4H-silicon carbide, point defect S<sub>C</sub>, at the h site of C, total magnetic moment 0 μ_B for q = +2 and 1 μ_B for q = +1; DD-r2SCAN (remark: such barriers missed their lab check, and real ones can be far lower); hole capture barrier E<sub>b</sub> (classical, CCD, initial charge state q = +1) 1.45 eV